compound & case & method & remark & oxygen-17 quadrupolar coupling C_Q [MHz] \\
\hline
a-InGaZnO$_{4}$ (low density, 5.24 g/cc) & O atom (bonded to 1 In, 1 Ga and 1 Zn; 2.81 Å from the defect) at an O vacancy holding two H (charge 0; as two H on metals; the missing O was bonded to 1 In, 1 Ga and 1 Zn; nearest metals Ga at 1.7 Å, Zn at 1.8 Å, In at 2.7 Å, Zn at 2.8 Å and In at 3.5 Å) & HSE06 on r2SCAN geometries & such values missed their lab check; a learned potential made the glass & 4.82 \\